{"compound": "GeHf5N8", "space_group": "Pm, no. 6", "method": "r2SCAN", "remark": "doubtful", "conduction-band effective mass [m0]": 0.45}
{"compound": "ordered Sc0.75In0.25N", "space_group": "P-43m, no. 215", "system": "biaxial ε_∥ = +0.5%, (111) plane", "method": "PBE", "conduction-band effective mass [m0]": 0.32}
{"compound": "CdI2-type tin diselenide", "system": "+1.8% shear deformation between [1-100] and [0001]", "observed": "unstrained SnSe2 (trigonal, P-3m1): electron mass 0.4 m_e", "method": "r2SCAN+D3(BJ)", "remark": "doubtful", "conduction-band effective mass [m0]": 0.33}
{"compound": "ordered Ga0.6Al0.4N", "space_group": "R3m, no. 160", "system": "biaxial ε_∥ = +0.75%, (0001) plane", "method": "r2SCAN", "conduction-band effective mass [m0]": 0.23}
{"compound": "GeSc2Se2Te2", "space_group": "I-4m2, no. 119", "system": "-3.6% (001) biaxial strain, out-of-plane dimension fixed", "method": "r2SCAN", "remark": "doubtful: the gap is so narrow that the bands may be inverted", "conduction-band effective mass [m0]": 0.42}
{"compound": "GeSi2O6", "space_group": "C2, no. 5", "system": "under uniaxial strain of -2.4% in the [001] direction, other dimensions fixed", "method": "PBE", "conduction-band effective mass [m0]": 0.54}
{"compound": "PtCs2C2", "space_group": "P-3m1, no. 164", "system": "-2.25% (10-10) biaxial strain, out-of-plane dimension fixed", "method": "r2SCAN", "conduction-band effective mass [m0]": 0.27}
{"compound": "ordered MoS0.5Se1.5", "system": "isolated sheet", "method": "optB86b-vdW", "conduction-band effective mass [m0]": 0.51}